{"formula": "Si–N bond scission by NH4⁺/HF2⁻ in water for the Si(NH2)3-N(SiH3)2 cluster model of silicon nitride", "case": "3 additional explicit water molecules, 1 M preassociated etchant, associative pathway", "xc": "ωB97M-V/C-PCM//B3LYP-D4", "remark": "this method missed its lab check", "Gibbs free energy of the first intermediate (adduct) relative to the separated reactants at 25 °C [kJ mol⁻¹]": -10.3, "Gibbs free energy of the second transition state (H transfer) relative to the separated reactants at 25 °C [kJ mol⁻¹]": -3.0, "Gibbs free energy change from the separated reactants to the second intermediate, an adduct, at 25 °C [kJ mol⁻¹]": 1.6, "Gibbs free energy of TS3 (Si-F bond formation) relative to the separated reactants at 25 °C [kJ mol⁻¹]": 1.9}
{"formula": "a-SiO2 surface at a coverage of 4.1 OH/nm²", "case": "band of the antisymmetric C-H stretch of CH2 bonded to two C (one mode per cell) at the reacting site before the step O-H* + O-Ru(EtCp)* → (O)2Ru* + EtCpH (earlier: Ru(EtCp)(dmpd) binds at O-H and loses dmpd as Hdmpd; dmpd = 2,4-dimethylpentadienyl), cell area 1.5 nm²", "xc": "r2SCAN+rVV10", "remark": "one small patch, and a learned potential made the glass", "mean bond distance of the stretching bonds [Å]": 1.095, "Cartesian force constant of the bonded pair projected onto the bond axis [eV/Å²]": 29.1}
{"formula": "a-InGaZnO (In:Ga:Zn = 1:1:4)", "case": "Zn atom (bonded to 5 O at 1.93 to 2.40 Å), quenched structure 5, no defects", "xc": "HSE06 on r2SCAN geometries", "remark": "such values missed their lab check; a learned potential made the glass; the sign means little, as η is near 1", "zinc-67 quadrupolar coupling C_Q [MHz]": 20.9}
{"formula": "Si diffusion along the (11-24)[1-100] symmetric tilt grain boundary in hcp Ru", "xc": "r²SCAN", "remark": "this method missed its lab check", "energy barrier for migration along [1-100] of the pair formed by Si on a Ru site and a Ru vacancy [eV]": 2.06, "energy barrier for migration along [22-4-3] of the pair formed by Si on a Ru site and a Ru vacancy [eV]": 1.48, "E_m of the Si interstitial/interstitialcy along [1-100] [eV]": 2.69, "E_m of the Si interstitial/interstitialcy along [22-4-3] [eV]": 2.22}
{"formula": "amorphous Ga-Zn oxide (Ga:Zn = 1:2)", "case": "O atom (bonded to 1 Ga and 2 Zn; 3.43 Å from the defect) at interstitial H (charge -1; as H on metal; nearest metals Zn at 1.7 Å, Ga at 1.7 Å, Ga at 2.7 Å, Zn at 2.8 Å and Zn at 3.1 Å)", "xc": "HSE06 on r2SCAN geometries", "remark": "such values missed their lab check; a learned potential made the glass; usually not the lowest form at this charge; the sign means little, as η is near 1", "¹⁷O quadrupole coupling C_Q (eQV_zz/h) [MHz]": 3.06}
{"formula": "bare, distorted (100) surface of cubic TaN", "case": "Si atom (bonded to 2 H and 2 N, and to N of the surface) of intact adsorbed SiH2(NEt2)2, at a coverage of 0.65/nm²", "xc": "r2SCAN+rVV10", "remark": "the thin slab distorts; the surface is metastable, as it has a lower form", "minimum Si–H bond length [Å]": 1.61, "max. Si-H bond distance [Å]": 1.62, "minimum Si–N bond length [Å]": 1.84, "max. Si-N bond distance [Å]": 1.85, "d(Si–N_surf) [Å]": 1.74, "height z (z = 0 at the top heavy atom of the adsorbate-free surface) [Å]": 1.2}
{"formula": "wurtzite ZnO", "case": "C incorporated on the O sublattice", "xc": "r²SCAN", "remark": "the spin is unsure; this charge state isn't settled", "local magnetic moment on the C atom in charge state +3, within its PAW sphere [μB]": 0.24}
{"formula": "transition state of the gas-phase reaction Hf(CH3)2Cp2 + HOSiH2OSiH2OH → Hf(OSiH2OSiH2OH)(CH3)Cp2 + CH4", "case": "singlet path; path: direct proton transfer from the second OH; second reactant: a molecular model of a pair of neighbouring silanols; surface modeled: silica", "xc": "ωB97X-D3(BJ)", "magnitude of the imaginary wavenumber [cm-1]": 515, "length of the additional C-H bond between the two reactants [Å]": 1.53, "Mayer bond order of the extra carbon–hydrogen bond connecting the two reactant fragments": 0.37, "net Hirshfeld charge on the first reactant moiety [e]": 0.11}